DFT results

At the revTPSS level, In4PAs2Sb [#25] shows a ΔH_f of -0.12 eV atom⁻¹.
According to PBE, GaAlSe3 [#8] (remark: doubtful: it includes the strain energy of another functional's geometry) has a ΔH_f of -0.61 eV atom⁻¹.